Task: estimate the r²SCAN+rVV10 result for K2AsH (Cmcm).
Answer: As NQCC (absolute value) 216 MHz, position of the highest-frequency peak in the arsenic NQR spectrum 108 MHz, Vzz(H) 1.40 ×10²¹ V/m², EFG asymmetry parameter η at the H site 0.00, H NQCC (absolute value) 0.096 MHz and position of the highest-frequency peak in the hydrogen NQR spectrum 0.072 MHz

Task: estimate the DFT (r2SCAN) result for AgPt2NiSc4 (R-3m).
Answer: V/N 17.7 Å³ per atom